Simulation summary

When S substituting for Si at the metastable form of the coincidence interface of C54 TiSi2(001) with N-terminated TiN(111) (one solute atom per 1.38 nm², matched at 7:19 surface cells, rotated by 4.2°, TiN strained by -3.1% and -3.6%, with a the shortest axis and c the longest) is calculated with RPBE (remark: not checked against measurements; an idealized interface, with no sites tried inside the TiN; the clean interface may be only metastable), the ΔE_seg for the lowest-energy segregation site, bulk TiSi2 substitutional reference (negative = attractive) is -0.87 eV.

When a 6-atom Cu cluster on Si(100)-(2×1):H with one H on each dimer atom (lowest form found, unreacted with the surface) is calculated with rev-vdW-DF2 (remark: the same calculation in r2SCAN+rVV10 missed its lab check; an atom lies within the surface; includes the cost of raising sunken adatoms to the surface; rests on an intact structure that is metastable against reacting with the surface), the per-atom dissociation energy of the supported cluster into isolated adatoms is 0.70 eV and the energy required to detach a single atom from the cluster onto the bare surface as an isolated adatom is 0.99 eV.

We ran r²SCAN-D4//ωB97X-D3(BJ) on the gas-phase dissociative ionization e⁻ + SnCl4(NMe3) → SnCl4⁺ + NMe3 + 2 e⁻ (remark: not checked against measurements) and found that its 0 K thermochemical limit for the reaction is 11.80 eV.

When RuO4 adsorbed on a full inhibitor layer of trimethylamine (bound by NMe3 → C3H8N* + ½ H2; 3.2 per nm²), less one molecule per cell, on bare (0001) face of ruthenium (1.57 nm² cell, gas at 10 Pa) is calculated with transition-state theory on rev-vdW-DF2//r²SCAN+rVV10 (remark: not checked against measurements; with estimated vibrations), the log10 of the equilibrium fractional coverage of the molecular (non-dissociated) precursor state at 250 °C, ignoring its reactions is 0.0.